Within HSE06 on r2SCAN+rVV10 geometries, monoclinic (P21/c) ZrO2 with Y on 12.5% of the cation sites and compensating vacancies on 3.12% of the O sites (clamped to the polar phase's (111) plane at +2% biaxial strain, in its own lowest orientation, one quasi-random Zr28Y4O62 cell) (remark: not checked against measurements) is found to have a theoretical E_gap (counting any defect levels) of 5.09 eV.

ZnO (wurtzite), Sc content 12.5% of cation sites, compensating cation vacancies 6.25% of cation sites (no applied stress, one quasirandom Zn39Sc6O48 supercell, lowest-energy route found for polarity inversion of 48 f.u., path unconstrained) was studied in HSE06 on r2SCAN+rVV10 geometries, where its theoretical E_gap (at the transition state) equals 3.17 eV.

a Janus MoSSe homobilayer with atomic sequence Se-Mo-S-S-Mo-Se and stacking sequence AbA BcB from bottom to top (compressive normal stress of 8 GPa across the layers, letters run bottom to top, capital letters denote anions) was studied in HSE06 on r2SCAN+rVV10 geometries (remark: not checked against measurements), where its theoretical E_gap equals 0.74 eV.

Within HSE06, ZnO (wurtzite), Zr content 4.17% of cation sites, compensating cation vacancies 4.17% of cation sites (zero external stress, random alloy modelled by one Zn44Zr2O48 SQS) (remark: this method missed its lab check) is found to have a theoretical E_gap (counting any defect levels) of 2.25 eV.

Within HSE06 on r2SCAN+rVV10 geometries, antipolar orthorhombic (Pbca) HfO2 with Sc on 9.38% of the cation sites and P on 9.38% of the cation sites (stress-free, one quasi-random Hf26Sc3P3O64 cell) (remark: not checked against measurements) is found to have a theoretical E_gap (counting any defect levels) of 5.49 eV.

wurtzite ZnO containing 25 at.% cadmium relative to total cations ((0001) film, 0% biaxial strain, Zn36Cd12O48 SQS cell, homogeneous polarization switching via the h-BN-like structure) was studied in HSE06 on r2SCAN+rVV10 geometries, where its theoretical E_gap (at the transition state) equals 2.33 eV.

Within HSE06 on r2SCAN+rVV10 geometries, Ga2SeTe (GaSe structure) bilayer, AbbA BccB, layers ordered Te-Ga-Ga-Se then Se-Ga-Ga-Te going up (anion positions in capital letters, lowest atomic plane first) (remark: not checked against measurements) is found to have a theoretical E_gap of 1.83 eV.

nonpolar orthorhombic Pbcn Hf0.5Zr0.5O2 co-doped with 3.12% Al on the cation sublattice and 1.56% H on the anion sublattice (zero external stress, random alloy modelled by one Zr16Hf15AlO63H SQS) was studied in HSE06 on r2SCAN+rVV10 geometries (remark: not checked against measurements), where its theoretical E_gap (counting any defect levels) equals 5.87 eV.

polar orthorhombic (Pca21) ZrO2 with Sr on 3.12% of the cation sites, compensating vacancies on 1.56% of the O sites and uncompensated vacancies on 1.56% of the O sites (stress-free, one quasi-random Zr31SrO62 cell) was studied in HSE06 (remark: not checked against measurements), where its theoretical E_gap (counting any defect levels) equals 2.35 eV.

Within PBEsol, 1L SnGeSSe (SnS-type, top Ge/Se, bottom Sn/S) (energy-minimized from a polar starting model) (remark: not checked against measurements) is found to have a theoretical E_gap of 0.99 eV.

antipolar orthorhombic (Pbca) Hf0.5Zr0.5O2 with Zn on 3.12% of the cation sites and compensating vacancies on 1.56% of the O sites (clamped to the polar phase's (001) plane at 0% biaxial strain, in its own lowest orientation, one quasi-random Zr16Hf15ZnO63 cell) was studied in r2SCAN (remark: not checked against measurements), where its theoretical E_gap (counting any defect levels) equals 4.19 eV.

zinc-blende-type AlN alloyed with Be and Ti at cation fractions of 16.7% and 16.7%, respectively (zero external stress, random alloy modelled by one Al32Be8Ti8N48 SQS) was studied in PBEsol (remark: the same calculation in HSE06 missed its lab check), where its theoretical E_gap (counting any defect levels) equals 2.18 eV.

Within HSE06 on r2SCAN+rVV10 geometries, Ca/Hf co-doped rocksalt Al0.75Sc0.25N with 8.33% Ca and 8.33% Hf on the cation sites (zero external stress, random alloy modelled by one Al28Sc12Hf4Ca4N48 SQS) (remark: this method missed its lab check) is found to have a theoretical E_gap (counting any defect levels) of 1.78 eV.

Within HSE06 on r2SCAN+rVV10 geometries, wurtzite GaN co-doped with Sr (25% of cation sites) and Ti (25% of cation sites) (zero external stress, random alloy modelled by one Ga24Sr12Ti12N48 SQS) (remark: this method missed its lab check) is found to have a theoretical E_gap (counting any defect levels) of 2.50 eV.

Within HSE06 on r2SCAN+rVV10 geometries, AlN in the flat-layer P6_3/mmc-type hexagonal structure (planarity imposed), with Li on 4.17% and Si on 8.33% of cation sites (zero external stress, random alloy modelled by one Al42Si4Li2N48 SQS) (remark: this method missed its lab check) is found to have a theoretical E_gap (counting any defect levels) of 4.53 eV.

Sc-doped antipolar orthorhombic Pbca HfO2 with 6.25% Sc on the cation sites and 1.56% charge-compensating O vacancies on the O sites (εxx = εyy = +3% referred to the polar phase's (111) plane, this phase's own lowest-energy orientation, one SQS realization, Hf30Sc2O63) was studied in HSE06 on r2SCAN+rVV10 geometries (remark: not checked against measurements), where its theoretical E_gap (counting any defect levels) equals 5.09 eV.